First-principles data

| Formula | System | Theory | Remark | Result |
|---|---|---|---|---|
| silicon–lutetium neutral-atom pair in isolation | lowest state found, V(r)/(Z_1Z_2e²/4πε_0r) | scalar-relativistic r2SCAN | not checked against measurements | Coulomb screening factor for atoms 0.25 Å apart 0.164; Coulomb screening factor for atoms 0.3 Å apart 0.124; Coulomb screening factor for atoms 0.35 Å apart 0.0966; Coulomb screening factor for atoms 0.4 Å apart 0.0766; Coulomb screening factor for atoms 0.45 Å apart 0.0615; Coulomb screening factor for atoms 0.5 Å apart 0.0495 |
| indium–bismuth neutral-atom pair in isolation | lowest state found, V(r)/(Z_1Z_2e²/4πε_0r) | scalar-relativistic r2SCAN | not checked against measurements; lacks spin-orbit coupling, which matters here | Coulomb screening factor for atoms 2 Å apart 0.000133; Coulomb screening factor for atoms 2.2 Å apart 3.39e-05; Coulomb screening factor for atoms 2.4 Å apart -2.81e-05; Coulomb screening factor for atoms 2.6 Å apart -5.72e-05 |
| sodium–strontium neutral-atom pair in isolation | lowest state found, V(r)/(Z_1Z_2e²/4πε_0r) | scalar-relativistic r2SCAN | not checked against measurements | Coulomb screening factor for atoms 0.2 Å apart 0.266; Coulomb screening factor for atoms 0.25 Å apart 0.208; Coulomb screening factor for atoms 0.3 Å apart 0.163; Coulomb screening factor for atoms 0.35 Å apart 0.130; Coulomb screening factor for atoms 0.4 Å apart 0.105; Coulomb screening factor for atoms 0.45 Å apart 0.0873 |
| technetium–indium neutral-atom pair in isolation | lowest state found, V(r)/(Z_1Z_2e²/4πε_0r) | scalar-relativistic r2SCAN | not checked against measurements; r2SCAN's free Tc atom has a configuration that isn't the lowest in CCSD(T) | Coulomb screening factor for atoms 1.1 Å apart 0.00545; Coulomb screening factor for atoms 1.2 Å apart 0.00394; Coulomb screening factor for atoms 1.3 Å apart 0.00283; Coulomb screening factor for atoms 1.4 Å apart 0.00204; Coulomb screening factor for atoms 1.5 Å apart 0.00144; Coulomb screening factor for atoms 1.6 Å apart 0.000997 |
| hydrogen–titanium neutral-atom pair in isolation | lowest state found, V(r)/(Z_1Z_2e²/4πε_0r) | scalar-relativistic r2SCAN | not checked against measurements | Coulomb screening factor for atoms 0.05 Å apart 0.710; Coulomb screening factor for atoms 0.07 Å apart 0.634; Coulomb screening factor for atoms 0.1 Å apart 0.540; Coulomb screening factor for atoms 0.125 Å apart 0.479; Coulomb screening factor for atoms 0.15 Å apart 0.429; Coulomb screening factor for atoms 0.2 Å apart 0.354 |
| an isolated pair of neutral Al and W atoms | lowest electronic state found, the interaction energy over the bare nuclei's repulsion | scalar-relativistic r2SCAN | not checked against measurements | Coulomb screening factor for atoms 0.25 Å apart 0.164; Coulomb screening factor for atoms 0.3 Å apart 0.125; Coulomb screening factor for atoms 0.35 Å apart 0.0972; Coulomb screening factor for atoms 0.4 Å apart 0.0773; Coulomb screening factor for atoms 0.45 Å apart 0.0621; Coulomb screening factor for atoms 0.5 Å apart 0.0499 |
| vanadium–thallium neutral-atom pair in isolation | lowest state found, V(r)/(Z_1Z_2e²/4πε_0r) | scalar-relativistic r2SCAN | not checked against measurements | Coulomb screening factor for atoms 0.3 Å apart 0.116; Coulomb screening factor for atoms 0.35 Å apart 0.0902; Coulomb screening factor for atoms 0.4 Å apart 0.0704; Coulomb screening factor for atoms 0.45 Å apart 0.0559; Coulomb screening factor for atoms 0.5 Å apart 0.0452; Coulomb screening factor for atoms 0.6 Å apart 0.0300 |
| an isolated pair of neutral O and Mo atoms | lowest electronic state found, the interaction energy over the bare nuclei's repulsion | scalar-relativistic r2SCAN | not checked against measurements | Coulomb screening factor for atoms 1 Å apart 0.00714; Coulomb screening factor for atoms 1.1 Å apart 0.00396; Coulomb screening factor for atoms 1.2 Å apart 0.00178; Coulomb screening factor for atoms 1.3 Å apart 0.000299; Coulomb screening factor for atoms 1.4 Å apart -0.000679; Coulomb screening factor for atoms 1.5 Å apart -0.00129 |
| potassium–bismuth neutral-atom pair in isolation | lowest state found, V(r)/(Z_1Z_2e²/4πε_0r) | scalar-relativistic r2SCAN | not checked against measurements; lacks spin-orbit coupling, which matters here | Coulomb screening factor for atoms 3 Å apart -0.000120 |
| an isolated pair of neutral Na and Cd atoms | lowest electronic state found, the interaction energy over the bare nuclei's repulsion | scalar-relativistic r2SCAN | not checked against measurements | Coulomb screening factor for atoms 1.8 Å apart 0.00105; Coulomb screening factor for atoms 2 Å apart 0.000608; Coulomb screening factor for atoms 2.2 Å apart 0.000333; Coulomb screening factor for atoms 2.4 Å apart 0.000157; Coulomb screening factor for atoms 2.6 Å apart 4.63e-05; Coulomb screening factor for atoms 2.8 Å apart -2.13e-05 |
| lanthanum–bismuth neutral-atom pair in isolation | lowest state found, V(r)/(Z_1Z_2e²/4πε_0r) | scalar-relativistic r2SCAN | not checked against measurements; r2SCAN's free La atom has a configuration that isn't the lowest in CCSD(T); lacks spin-orbit coupling, which matters here | Coulomb screening factor for atoms 1.2 Å apart 0.00309; Coulomb screening factor for atoms 1.3 Å apart 0.00231; Coulomb screening factor for atoms 1.4 Å apart 0.00174; Coulomb screening factor for atoms 1.5 Å apart 0.00131; Coulomb screening factor for atoms 1.6 Å apart 0.000971; Coulomb screening factor for atoms 1.8 Å apart 0.000513 |
| sodium–xenon neutral-atom pair in isolation | lowest state found, V(r)/(Z_1Z_2e²/4πε_0r) | scalar-relativistic r2SCAN | not checked against measurements | Coulomb screening factor for atoms 3.25 Å apart 4.16e-05; Coulomb screening factor for atoms 3.5 Å apart 2.39e-05; Coulomb screening factor for atoms 3.75 Å apart 1.23e-05 |
| an isolated pair of neutral Kr and Cs atoms | lowest electronic state found, the interaction energy over the bare nuclei's repulsion | scalar-relativistic r2SCAN | not checked against measurements | Coulomb screening factor for atoms 0.3 Å apart 0.120; Coulomb screening factor for atoms 0.35 Å apart 0.0958; Coulomb screening factor for atoms 0.4 Å apart 0.0753; Coulomb screening factor for atoms 0.45 Å apart 0.0602; Coulomb screening factor for atoms 0.5 Å apart 0.0493; Coulomb screening factor for atoms 0.6 Å apart 0.0346 |
| cobalt–iridium neutral-atom pair in isolation | lowest state found, V(r)/(Z_1Z_2e²/4πε_0r) | scalar-relativistic r2SCAN | not checked against measurements | Coulomb screening factor for atoms 0.8 Å apart 0.0109; Coulomb screening factor for atoms 0.9 Å apart 0.00710 |
| beryllium–aluminum neutral-atom pair in isolation | lowest state found, V(r)/(Z_1Z_2e²/4πε_0r) | scalar-relativistic r2SCAN | not checked against measurements | Coulomb screening factor for atoms 0.6 Å apart 0.0859; Coulomb screening factor for atoms 0.7 Å apart 0.0623; Coulomb screening factor for atoms 0.8 Å apart 0.0470; Coulomb screening factor for atoms 0.9 Å apart 0.0367; Coulomb screening factor for atoms 1 Å apart 0.0294; Coulomb screening factor for atoms 1.1 Å apart 0.0235 |
| lanthanum–osmium neutral-atom pair in isolation | lowest state found, V(r)/(Z_1Z_2e²/4πε_0r) | scalar-relativistic r2SCAN | not checked against measurements | Coulomb screening factor for atoms 0.9 Å apart 0.00737; Coulomb screening factor for atoms 1 Å apart 0.00502 |